LDA run on tungsten trioxide (space group Pmmn, No. 59), tungsten-site tantalum, 1-in-8 doping, with -1% equibiaxial strain parallel to (100) (remark: doubtful) finished: total spin moment m_s of the cell = 0.006 Bohr magnetons, highest spin moment of any atom = 0.002 Bohr magnetons
PBE run on CdZn2O3 (space group P6_3mc, No. 186), oxygen-site arsenic (next to 3 Cd and 1 Zn), 1 out of 18 finished: total spin moment m_s of the cell = 1 Bohr magnetons, highest spin moment of any atom = 0.298 Bohr magnetons
PBEsol run on GaAlNP (space group R3m, No. 160), gallium-site magnesium, with 14.3% magnesium (remark: doubtful: the moment doesn't fit the electron count, so bands are partly filled on this k-mesh) finished: total spin moment m_s of the cell = 0.627 Bohr magnetons, highest spin moment of any atom = 0.054 Bohr magnetons
r2SCAN run on Ga3AlN4 (space group P3m1, No. 156), nitrogen-site carbon (site 3 of 4), 1 out of 16 (remark: doubtful: the moment doesn't fit the electron count, so bands are partly filled on this k-mesh) finished: total spin moment m_s of the cell = 0.832 Bohr magnetons, highest spin moment of any atom = 0.255 Bohr magnetons
PBE run on silver nitrate (space group R3c, No. 161), silver-site cadmium, with 25% cadmium (remark: doubtful) finished: total spin moment m_s of the cell = 0.174 Bohr magnetons, highest spin moment of any atom = 0.025 Bohr magnetons
LDA run on In3GaN4 (space group P3m1, No. 156), neutral nitrogen vacancy defect (site 4 of 4), 32 atoms per supercell (remark: doubtful) finished: total spin moment m_s of the cell = 0.000 Bohr magnetons, highest spin moment of any atom = 0.000 Bohr magnetons
optB88-vdW run on Y2PF3 (space group Cmmm, No. 65), phosphorus-site carbon, 1 out of 4 finished: total spin moment m_s of the cell = 0.999 Bohr magnetons, highest spin moment of any atom = 0.342 Bohr magnetons
r2SCAN run on polar orthorhombic zirconia, neutral zirconium vacancy defect, 24 atoms per supercell finished: total spin moment m_s of the cell = 4 Bohr magnetons, highest spin moment of any atom = 0.850 Bohr magnetons
PBE+U run on Cu2InGaO4 (space group P-6m2, No. 187), oxygen-site nitrogen (site 4 of 4), 1 out of 24 finished: total spin moment m_s of the cell = 1 Bohr magnetons, highest spin moment of any atom = 0.185 Bohr magnetons
LDA run on spinel zinc indate, neutral zinc vacancy defect, 28 atoms per supercell (remark: doubtful) finished: total spin moment m_s of the cell = 2 Bohr magnetons, highest spin moment of any atom = 0.355 Bohr magnetons
PBE run on perovskite potassium nickel trifluoride, nickel-site gold, 1 out of 6 finished: total spin moment m_s of the cell = 0.999 Bohr magnetons, highest spin moment of any atom = 1.565 Bohr magnetons
r2SCAN run on beta-quartz-type beryllium fluoride, beryllium-site gold, 1 out of 9 finished: total spin moment m_s of the cell = 1 Bohr magnetons, highest spin moment of any atom = 0.624 Bohr magnetons
optB88-vdW run on Zr2IrAuSn2 (space group R3m, No. 160), iridium-site iron, 1 out of 4 finished: total spin moment m_s of the cell = 0.953 Bohr magnetons, highest spin moment of any atom = 0.804 Bohr magnetons
LDA run on zinc silicon nitride (space group P3m1, No. 156), silicon-site antimony, biaxially strained by +1.2% in the ordered crystal's own (0001) plane, 1 out of 9 finished: total spin moment m_s of the cell = 0.909 Bohr magnetons, highest spin moment of any atom = 0.193 Bohr magnetons
PBEsol+D3 run on lanthanum oxide (space group C2/m, No. 12), oxygen-site nitrogen (12-fold site), 1-in-15 doping, with -4.5% equibiaxial strain parallel to (11-20) finished: total spin moment m_s of the cell = 1 Bohr magnetons, highest spin moment of any atom = 0.672 Bohr magnetons
PBE run on α-sodium aluminate (space group R-3m, No. 166), aluminum-site cadmium, biaxially strained by +1.2% in the ordered crystal's own (0001) plane, 1 out of 7 finished: total spin moment m_s of the cell = 1 Bohr magnetons, highest spin moment of any atom = 0.123 Bohr magnetons
MS2 run on B1 lead selenide, neutral native lead interstitial, 32 atoms per supercell (remark: doubtful) finished: total spin moment m_s of the cell = 0.381 Bohr magnetons, highest spin moment of any atom = 0.051 Bohr magnetons
PBEsol run on Al3V3N8 (space group Pm), neutral N vacancy (site 5 of 8), 28-atom cell (remark: doubtful: the moment doesn't fit the electron count, so bands are partly filled on this k-mesh) finished: total spin moment m_s of the cell = 0.848 Bohr magnetons, highest spin moment of any atom = 0.325 Bohr magnetons
AM05 run on cuprous chromite (space group C2/m, No. 12), chromium-site indium, 1 out of 8 finished: total spin moment m_s of the cell = 3 Bohr magnetons, highest spin moment of any atom = 2.625 Bohr magnetons
PBE run on InGaO3 (space group P63/mmc), N substituting for O (3-fold site), 1 in 18 finished: total spin moment m_s of the cell = 1 Bohr magnetons, highest spin moment of any atom = 0.565 Bohr magnetons
PBEsol run on cobalt metavanadate (space group C2/m, No. 12), neutral oxygen vacancy defect (site 2 of 3), 27 atoms per supercell finished: total spin moment m_s of the cell = 9 Bohr magnetons, highest spin moment of any atom = 2.142 Bohr magnetons
PBE run on LaYTa2O8 (space group P2, No. 3), neutral native yttrium interstitial, 24 atoms per supercell (remark: doubtful) finished: total spin moment m_s of the cell = 1 Bohr magnetons, highest spin moment of any atom = 0.368 Bohr magnetons
r2SCAN+rVV10 run on RuGeS (space group Pmn2_1, No. 31), ruthenium-site manganese, with 25% manganese finished: total spin moment m_s of the cell = 2.94 Bohr magnetons, highest spin moment of any atom = 3.114 Bohr magnetons
PBEsol run on Li4Cd2SiGeO8 (space group Pm), neutral Cd vacancy (site 1 of 2), 32-atom cell finished: total spin moment m_s of the cell = 2 Bohr magnetons, highest spin moment of any atom = 0.297 Bohr magnetons